Q: What does HSE06 hybrid DFT give for a neutral O-site vacancy (V_{O}) (site 8 of 8) in CdMg₂O₈Zn₅ (R3m) (pure-element reservoirs, 48-atom supercell) (remark: doubtful: it includes the strain energy of another functional's geometry)?
A: The formation energy E_f is 1.81 eV.

Q: What does r2SCAN+D3(BJ) give for a neutral H interstitial in TaW3S3Se5 (P3m1) (36-atom cell, from the pure elements)?
A: The formation energy E_f is -0.76 eV.

Q: What does PBEsol+D3 give for neutral antisite As on the Al sublattice (As_{Al}) (site 2 of 2) in Al₂As₄BGa (R3m) (pure-element reservoirs, 32-atom supercell) (remark: doubtful: it includes the strain energy of another functional's geometry)?
A: The formation energy E_f is 2.04 eV.

Q: What does SG4 give for neutral antisite Pd on the Ca sublattice (Pd_{Ca}) in Ca₂PdPt₃Si₄ (C222) (pure-element reservoirs, 30-atom supercell) (remark: doubtful: it includes the strain energy of another functional's geometry)?
A: The formation energy E_f is 2.71 eV.

Q: What does N12 give for neutral antisite Pd on the Cu sublattice (Pd_{Cu}) in Al₃CuPd₂ (P3̄m1) (pure-element reservoirs, 36-atom supercell) (remark: doubtful: it includes the strain energy of another functional's geometry)?
A: The formation energy E_f is -1.32 eV.

Task: estimate the HSE06 hybrid DFT result for a neutral O-site vacancy (V_{O}) (site 3 of 4) in O₇P₂Si (P2₁/c) (pure-element reservoirs, 40-atom supercell).
Answer: formation energy E_f 4.52 eV

Q: What does r2SCAN meta-GGA give for a neutral C interstitial in Nb14WRh (Cmmm) (32-atom cell, from the pure elements)?
A: The formation energy E_f is -0.69 eV.

Q: What does r2SCAN meta-GGA give for a neutral O interstitial in BaIrRhO6 (P312) (27-atom cell, from the pure elements)?
A: The formation energy E_f is 0.94 eV.

Task: estimate the DFT (PBEsol) result for a neutral H interstitial in Al3P2As (P3m1) (24-atom cell, from the pure elements).
Answer: formation energy E_f 1.81 eV

Task: estimate the DFT (PBEsol) result for a neutral Cu-site vacancy (V_{Cu}) (7-fold site) in Cu₇Sc₃Zn₂ (C2/m) (pure-element reservoirs, 36-atom supercell).
Answer: formation energy E_f 1.42 eV

Task: estimate the DFT (PBEsol) result for a neutral Zn vacancy in Ag4Zn2Al (Cmmm) (28-atom cell, from the pure elements).
Answer: formation energy E_f 0.84 eV

Q: What does r2SCAN+rVV10 give for a neutral Cr-site vacancy (V_{Cr}) in Cr₂TaW (Fm3̄m) (pure-element reservoirs, 32-atom supercell)?
A: The formation energy E_f is 2.67 eV.

Task: estimate the SCAN result for a neutral Rh-site vacancy (V_{Rh}) (5-fold site) in Al₂CaRh₂ (P4/nmm) (pure-element reservoirs, 30-atom supercell) (remark: doubtful: it includes the strain energy of another functional's geometry).
Answer: formation energy E_f 2.45 eV

Task: estimate the r2SCAN+D3(BJ) result for neutral antisite P on the Sb sublattice (P_{Sb}) in Al₂GaP₂Sb (Cm) (pure-element reservoirs, 54-atom supercell).
Answer: formation energy E_f -0.85 eV

Q: What does rVV10 give for a neutral Te-site vacancy (v_{Te}) (site 1 of 4) in HfTe₈VZr₂ (P2/m) (pure-element reservoirs, 24-atom supercell)?
A: The formation energy E_f is 1.76 eV.

Task: estimate the r2SCAN meta-GGA result for a neutral Mo-on-Ta antisite in TaWMo5 (I4mm) (35-atom cell, from the pure elements).
Answer: formation energy E_f 0.62 eV

Task: estimate the vdW-DF-C09 result for neutral antisite Al on the Ag sublattice (Al_{Ag}) (5-fold site) in Ag₂Al₂Ba (P4/nmm) (pure-element reservoirs, 30-atom supercell) (remark: doubtful: it includes the strain energy of another functional's geometry).
Answer: formation energy E_f -0.23 eV

Task: estimate the HSE06 hybrid DFT result for neutral antisite Ge on the P sublattice (Ge_{P}) in AuGeP₂ (I4̄2d) (pure-element reservoirs, 32-atom supercell) (remark: doubtful: it includes the strain energy of another functional's geometry).
Answer: formation energy E_f 0.13 eV

Q: What does DFT (PBEsol) give for a neutral Se interstitial in RbAg3Se2 (P-3m1) (36-atom cell, from the pure elements) (remark: doubtful)?
A: The formation energy E_f is 0.81 eV.

Q: What does MACE-MPA-0 (machine-learned potential) give for neutral antisite Mn on the Sb sublattice (Mn_{Sb}) in CrMnRuSb (F4̄3m) (pure-element reservoirs, 32-atom supercell)?
A: The formation energy E_f is 0.27 eV.

Q: What does DFT (PBEsol) give for a neutral Mn-site vacancy (V_{Mn}) (4-fold site) in cubic quadruple perovskite LaMn₇O₁₂ (pure-element reservoirs, 40-atom supercell)?
A: The formation energy E_f is 2.04 eV.

Q: What does DFT (PBEsol) give for a neutral Nb-site vacancy (V_{Nb}) (site 2 of 2) in AuC₂Nb₄Zn (P6̄m2) (pure-element reservoirs, 32-atom supercell)?
A: The formation energy E_f is 4.09 eV.

Q: What does PET-OMAD-S (machine-learned potential) give for a neutral Sc-site vacancy (V_{Sc}) (13-fold site) in Ir₂PtSc₄ (R3̄m) (pure-element reservoirs, 28-atom supercell)?
A: The formation energy E_f is 3.50 eV.

Task: estimate the r2SCAN meta-GGA result for a neutral In-site vacancy (V_{In}) (site 1 of 4) in CaCu₄In₈ (C2/m) (pure-element reservoirs, 26-atom supercell).
Answer: formation energy E_f 0.22 eV